Compound; Space group; System; Functional; Remark; Result
gas-phase dissociative ionization e⁻ + Pd(allyl)H → PdH + allyl⁺ + 2 e⁻; -; -; B2GP-PLYP-D3(BJ)//ωB97X-D3(BJ); not checked against measurements; thermodynamic threshold (T = 0 K) 10.34 eV
gas-phase reaction TeHF → TeH + F; -; -; a collision-limit estimate on CCSD(T)//PBE0-D3(BJ); "not checked against measurements; spin-orbit coupling is treated only roughly"; "log10(k∞,max/s⁻¹) at 200 °C -20.2; log10(k∞,max/s⁻¹) at 300 °C -13.9; log10(k∞,max/s⁻¹) at 400 °C -9.5"
the reaction CHNH2* → CHNH* + H* on Si/Ti-terminated C54-TiSi2(131) (axes a < b < c); -; -; rev-vdW-DF2; this method missed its lab check; transition-state energy relative to the adsorbed reactant 1.03 eV
hexagonal InN; P6_3mc; c-type screw dislocation threading along [0001], Burgers vector [0001], line along [0001], core structure: double 6 ring, with its middle columns unbonded, dipole array with cores 21 Å apart; r2SCAN meta-GGA; "not checked against measurements; the cell has little or no gap, so it may not be converged"; "shortest In-N bond length at the dislocation core 2.04 angstrom; d_max(In–N) at the core 2.40 angstrom"
aqueous cleavage of the Al-O bond of Al(OH)2(H2O)-OSi(OH)3 (a cluster model of a silicate of Al) by HO2⁻ (keeping its O-O bond); -; 3 extra explicit H2O, [etchant] = 1 M, incoming ligand coordinates to the metal first; r2SCAN-D4/SMD//B3LYP-D4; "this method missed its lab check; includes the metal's uptake of water; the metal may hold too few waters; forms with a further bridge, which can be much lower, were left out"; "Gibbs free energy of association of the separated reactants into the reactant complex at 25 °C -76.1 kJ/mol; G(TS1) − ΣG(isolated reactants) at 25 °C (Al–O bond formation and 2 H transfers) -25.0 kJ/mol; ΔG of the first intermediate (bond unbroken, new non-aqua ligand on the metal) vs. separated reactants at 25 °C -68.3 kJ/mol; free energy at 25 °C of the second activated complex (2 hydrogen transfers) relative to the sum of the individual reactant free energies -20.1 kJ/mol; relative free energy of the bond-intact second intermediate bearing a new non-aqua ligand on the metal (25 °C, sum of isolated reactants set to zero) -30.3 kJ/mol; ΔG(TS3, Al–O cleavage) vs. separated reactants at 25 °C -22.1 kJ/mol"
Y3Au2; P4/mbm; r2SCAN structure; LAK + Boltzmann transport with a constant mean free path; the same calculation in r2SCAN missed its lab check; "ordinary low-field Hall coefficient RH for B ∥ a at 295 K (negative for electrons) -3.83 ×10⁻¹⁰ m³/C; ordinary weak-field Hall coefficient at 295 K with the field along the c axis (negative for electron-like carriers) 14.3 ×10⁻¹⁰ m³/C; orientation-averaged normal Hall coefficient at 295 K (low field, negative for n-type conduction) 2.20 ×10⁻¹⁰ m³/C"
gas-phase formation of PtH(CH3)(CO)2 and CH3SiH2SiH3 from Pt(CH3)2(CO)2 and Si2H6 via ligand exchange; -; -; ωB97X-D3(BJ); -; "R_Pt–C (reacting bond in reactant 1) 2.09 angstrom; BO_Mayer(Pt–C) of the reacting bond in reactant 1 0.88; q_Hirshfeld(Pt) in the first reactant 0.27 e; Si–H interatomic distance for the bond undergoing reaction in the second reactant 1.49 angstrom; Si–H Mayer bond order in the second reactant (reacting bond) 0.95; Hirshfeld charge of the reacting Si atom in the second reactant 0.2 e"
Si substituting for Cu at the coincidence interface of Al-terminated θ-CuAl2(001) with O-terminated α-quartz SiO2(0001); -; one solute atom per 1.08 nm², matched at 3:5 surface cells, rotated by 15°, SiO2 strained by 3.5% and -0.4%; DFT (PBEsol); "the same calculation in r2SCAN missed its lab check; an idealized interface, with no sites tried inside the SiO2; the partner has distorted; the conductor would break within itself first; the fracture surfaces are metastable; the bare oxygen-rich face may have a lower form"; Rice-Wang change in work of separation per solute atom, solute on the CuAl2 fracture surface (negative if embrittling) 0.15 eV
isolated neutral Be–Ca atom pair; -; lowest-lying state found, unrestricted orbitals; scalar-relativistic Hartree-Fock; unlike r2SCAN's; "N↑ − N↓ at 0.35 Å separation 2; N↑ − N↓ at 0.4 Å separation 2; N↑ − N↓ at 2.6 Å separation 0.00"
an adatom of Al on free-standing monolayer 2H-MoSe2; -; -; HSE06 hybrid DFT; such sites, shapes and spins missed their lab check; "vertical height of Al above the outermost atomic layer of the monolayer, charge state 0 1.87 angstrom; q_Bader(Al), charge state 0 0.88 e; distance from Al to the nearest Se atom, charge state q = -1 2.61 angstrom; vertical height of Al above the outermost atomic layer of the monolayer, charge state -1 1.79 angstrom; q_Bader(Al), charge state -1 0.86 e"
the reaction Rh(C2H4)2(Cp)* → Rh(cyclo[CCHCHCHCH])(C2H4)2* + H* on Rh(211) precovered with 15.7 H per nm²; -; 1.78 nm² cell; r2SCAN+rVV10//rev-vdW-DF2; "the same calculation in rev-vdW-DF2 missed its lab check on clean surfaces' barriers; the clean surface was searched harder than the layer; the slab's lower magnetic state isn't used; it binds differently on the clean surface; the clean surface's value is doubtful"; change in transition-state energy from the clean surface, with both energies relative to the gas 2.36 eV
tetragonal Rh5Mg2GeB2; P4/mbm; r²SCAN geometry; LAK; -; "resistivity–mean free path product for transport along a, constant-λ approximation 36.2 ×10⁻¹⁶ Ω m²; resistivity–mean free path product for transport along c, constant-λ approximation 21.1 ×10⁻¹⁶ Ω m²; ρλ (constant λ, from direction-averaged σ) 29.2 ×10⁻¹⁶ Ω m²"
gaseous FeBr(CO); -; name: bromo(carbonyl)iron; ωB97M-V//ωB97X-D3(BJ); -; spin degeneracy of the electronic ground state 4
4-formula-unit SrTiO3 perovskite supercell with 1 Ba substituted for Sr; -; stress-free, space group Pmm2, pseudocubic axes a ≤ b ≤ c, single domain at 0 K and fixed strain; DFT-LDA; "the same calculation in r2SCAN+rVV10 missed its lab check; a lower form of the perovskite cell exists; the cell is polar, so this may be a frozen ferroelectric's response; its symmetry isn't settled; omits the quantum motion that keeps real SrTiO3 non-polar"; "effective dielectric constant along the a axis over a ±1 MV/cm field range 229; a-axis polarisation induced by a field of 1 MV/cm 20.16 μC/cm2; energy storage density at 1 MV/cm along the a axis 5.59 J/cm³"
Co; Fm-3m; free-standing 0.59 nm diameter [100] nanowire, 9 atoms per repeat, 300 K, current along the wire, by projection on atomic spheres; DFT (PBEsol); a lower magnetic state may have been missed; ballistic conductance fraction at undercoordinated sites 87.0 %
(3-aminopropyl)triethoxysilane adsorbed on bare Mo(110); -; associative (non-dissociative) adsorption at 0.65 nm⁻²; r2SCAN+rVV10; -; "shortest N(adsorbate)-Mo(surface) bond length 2.30 angstrom; shortest O(adsorbate)-Mo(surface) bond length 2.24 angstrom; shortest H(adsorbate)-Mo(surface) bond length 2.10 angstrom; largest adsorption-induced change in C-O bond length 0.044 angstrom; largest adsorption-induced change in Si-O bond length 0.041 angstrom; largest adsorption-induced change in C-H bond length 0.033 angstrom"
amorphous InGaZnO4; -; "In atom (with a share of the trapped electrons; neighbours O at 2.21, 2.25, 2.26 and 2.28 Å; nearest metal In at 2.83 Å; 1.59 Å from the defect) at an O vacancy holding one H (charge -1; as H on metal; the missing O was bonded to 3 In and 1 Ga; nearest metals In at 1.6 Å, In at 1.8 Å, In at 2.2 Å, Zn at 3.5 Å and Ga at 3.6 Å)"; r2SCAN ΔSCF; "not checked against measurements; a learned potential made the glass; metals trap two of the electrons, and in HSE06 such forms are almost never as stable as charge +1; without the cell's charged background, about 0.2 eV higher per unit of positive charge"; In 3d core-level binding energy shift relative to the In average in the defect-free film -0.11 eV
second transition state for Si–O bond cleavage in SiF3-OSiH3 (SiO2 cluster model) by NH3 in aqueous solution; -; "3 further explicit waters, etchant at 1 mol/L, associative path; at this point: Si-N forms"; B3LYP-D4/C-PCM; -; "Si–O distance to the leaving group 1.649 angstrom; imaginary frequency (absolute value) 90 1/cm; incipient Si–N bond length 3.233 angstrom; bond angle between the attacking and departing groups 69 degrees"
surface decomposition of SiHF2* to SiF2* + H* on the Si termination of CoSi2(111); -; -; rev-vdW-DF2; not checked against measurements; reaction energy for separately adsorbed reactants and products -0.14 eV
Ru (0001), bare; -; "MoO2Cl2 adsorbed on a full inhibitor layer of acetic acid (bound by AcOH → C2H3O2* + ½ H2; 7.6 per nm²), 1.57 nm² supercell"; transition-state theory on rev-vdW-DF2//r2SCAN+rVV10; "not checked against measurements; the adsorbed precursor is ionized, so this holds only at about one per cell; with estimated vibrations"; "Arrhenius activation energy of molecular desorption at 400 °C 0.50 eV; base-10 logarithm of the rate constant for desorption of the intact molecule in s⁻¹ at 250 °C 11.6; base-10 logarithm of the rate constant for desorption of the intact molecule in s⁻¹ at 400 °C 12.7"
the reaction Co(EtCp)2(g) + Al(C2H5)3(g) → CoAl(s) + 2 cyclo[C(CHCH3)CHCHCHCH](g) + 2 C2H4(g) + C2H6(g) + 3/2 H2(g); -; -; ωB97M-V with measured sublimation enthalpies and rev-vdW-DF2's formation energy of the solid; this method missed its lab check; ΔH(298 K) of reaction 1.46 eV
amorphous In-Ga-Zn oxide (In:Ga:Zn = 5:1:6); -; "O atom (bonded to 2 In and 1 Ga; 3.64 Å from the defect) at interstitial H (charge -1; as a hydroxyl; nearest metals Zn at 2.5 Å, In at 2.6 Å, In at 2.6 Å, Ga at 2.7 Å and Zn at 2.9 Å)"; r2SCAN meta-GGA; "not checked against measurements; a learned potential made the glass; it may ionize in a larger cell; metals trap two of the electrons, and in HSE06 such forms are almost never as stable as charge +1; without the cell's charged background, about 0.2 eV higher per unit of positive charge; with the core hole its sign may differ"; "O 1s binding energy shift in the initial-state approximation, relative to the O mean in the pristine film -0.33 eV; initial-state ΔBE(O 1s) vs. the same atom without the defect -0.37 eV"
tetragonal PdSrGe3; I4mm; r²SCAN geometry; HSE06 + Boltzmann transport with a constant relaxation time; "the same calculation in r2SCAN missed its lab check on Hall coefficients for a constant mean free path; a component's sign depends on the scattering that is assumed"; "ordinary low-field Hall coefficient RH for B ∥ a at 295 K (negative for electrons) 1.83 ×10⁻¹⁰ m³/C; ordinary weak-field Hall coefficient at 295 K with the field along the c axis (negative for electron-like carriers) 3.45 ×10⁻¹⁰ m³/C; orientation-averaged normal Hall coefficient at 295 K (low field, negative for n-type conduction) 2.37 ×10⁻¹⁰ m³/C"
Cu (111), bare; -; "reaction Hf(MeCp)2Me(OMe) → Hf(MeCp)2(OMe)* + Me* (Hf(MeCp)2Me(OMe) = methoxo(methyl)bis(methylcyclopentadienyl)hafnium) at a full inhibitor layer of aniline (bound by aniline → C6H6N* + ½ H2; 5.4 per nm²), less one molecule per cell,, 1.48 nm² supercell"; optB88-vdW//r2SCAN+rVV10; "not checked against measurements; a lower path may exist; a surface atom is drawn up, over an unknown barrier; from a constrained structure, not a true saddle"; "TS energy relative to separated reactants 1.48 eV; activation energy from the adsorbed state 2.32 eV; transition-state energy difference between the inhibited and uninhibited surfaces (inhibited − uninhibited, each at its best site) 1.88 eV"